crystal; symmetry; system; method; calculated band gap [eV]
SbNS2F6; C2/m; -; DFT-HSE06; 3.4
Sc2Be2C2S; R-3m; -; DFT-HSE06; 1.1
BiNbO3; F-43m; -; r2SCAN+rVV10; 0.7
AgTiVO5; C2/m; -; DFT-r2SCAN; 1.5
AgZn2(PO4)2; P21/c; -; DFT-HSE06; 2.0
TiGeF6; R-3; start: r²SCAN; GW (G₀W₀@r2SCAN); 7.8
HfZrSnO5; Cmc21; -; r2SCAN+rVV10; 1.5
BaCeN2; P63/mmc; -; DD-r2SCANH with spin-orbit coupling; 1.5
Na2TeI6; P-31c; -; DFT-HSE06; 2.6
Rb3S2F; P4/mmm; -; r2SCAN+rVV10; 1.6
ZrGe2N4; Pm; -; DFT-r2SCAN; 0.4
WMoO6; P212121; -; DFT-HSE06; 4.2
GeMoO4; Pc; -; DFT-r2SCAN; 0.0
Rb3AsTeS3; Pnma; start: r²SCAN; GW (G₀W₀@r2SCAN); 3.8
D022 VPd3; I4/mmm; -; DFT-r2SCAN; 0.0
cadmium orthoborate; R-3c; -; G0W0 with spin-orbit coupling; 3.8